Computed values

With DFT-r2SCAN, we obtain for the (001) face of tetragonal TiZnAg2S4 (I-4) a surface energy per unit area of 0.51 J/m².

With r2SCAN+U, we obtain for cubic V4TiO12 (P213) a calculated electronic band gap of 2.07 eV.

With DFT-r2SCAN, we obtain for Y3Pd15Bi2 (P4/mmm) a calculated density of 11.02 g cm⁻³, an energy relative to competing phases of 7 meV/atom, a cohesive energy per atom of 4.54 eV atom⁻¹ and a DOS at EF of 0.34 per eV per atom.

With r2SCAN+rVV10, we obtain for orthorhombic VAg2CsS4 (Ama2) a calculated density of 4.13 g cm⁻³, an energy relative to competing phases of -2 meV/atom and a cohesive energy per atom of 3.86 eV atom⁻¹.

With DFT-r2SCAN, we obtain for CuTi4Te8 (P3m1) a shear modulus G of 19 GPa and a Young's modulus of elasticity of 48 GPa.

With r2SCAN+rVV10, we obtain for orthorhombic RbBr3 (Pnma) a net magnetic moment μ of 0.00 Bohr magnetons per atom.

Calculations on rhombohedral Sn2TaZr2C2 (R-3m) with DFT-r2SCAN yield an E_f of -0.64 eV atom⁻¹.

Calculations on rhombohedral Sc4N3 (R-3m) with DFT-r2SCAN yield an E_f of -1.88 eV atom⁻¹.

With DFT-HSE06, we obtain for tetragonal V3F14 (I4/m) a calculated electronic band gap of 3.58 eV.

Calculations on monoclinic V2CuO6 (C2/c) with r2SCAN+U yield a bulk modulus B0 of 19 GPa.

Calculations on hexagonal B6O3N4 (P63/m) (gap: G0W0) with the Bethe-Salpeter equation (on r2SCAN's bands) yield a BSE binding energy of the lowest singlet exciton of 1.150 eV, an E(first bright exciton) − E(S1) of 107 meV, an energy of the first non-dark singlet exciton relative to the lowest singlet of 107 meV, a total oscillator strength f_tot of the first bright exciton of 20.15 per nm³, an oscillator strength of the first bright exciton along its strongest polarization direction of 30.2 per nm³ and a ΔEST of 175.2 meV.

Calculations on triclinic Y6SiTe7 (P-1) with r2SCAN+rVV10 yield a volume per atom of 32.4 Å^3/atom.

With r2SCAN+rVV10, we obtain for Ca5Te3 (P4/nmm) a calculated electronic band gap of 0.00 eV.

Calculations on the (201) surface of Sm2FeRh5B2 (P4/mbm) with DFT-r2SCAN yield a work function φ of 3.41 eV.

With DFT-HSE06, we obtain for Mg2CdZn2S5 (Pmm2) a calculated direct band gap of 3.16 eV.

Calculations on the (0001) face of trigonal Al2Ti2C (P-3m1) with PET-MAD, on structures that it relaxed and DFT didn't (remark: on (0001), nearest to Al) yield a dissociative adsorption barrier of gas-phase H2 (MLIP, on MLIP-relaxed structures) of 0.71 eV and an ETS for H2 dissociation (relaxed and evaluated with an ML potential) of 0.71 eV.